Calculated properties

Calculations on the complex formed by a missing indium atom and a hafnium-for-indium substitution in bixbyite In2O3 in Ia-3 (charge -1, spin 1/2, on the In site with 6 O at a mean 2.18 Å and the In site with 6 O at a mean 2.19 Å, about C1 symmetry, nucleus: In with 6 O at 2.06 to 2.30 Å, 2.3 Å from the atom with the most spin) with DFT-HSE06 (remark: this charge is never the stable one) yield a CQ(¹¹⁵In) of 120 MHz, a η of 0.68, a local spin population from Voronoi analysis of -0.006 electrons, a net s-electron spin within the atom's projector augmented-wave sphere of -0.006 electrons, a p contribution to the site's PAW-sphere spin magnetisation of -0.005 electrons and a d contribution to the site's PAW-sphere spin magnetisation of 0.002 electrons.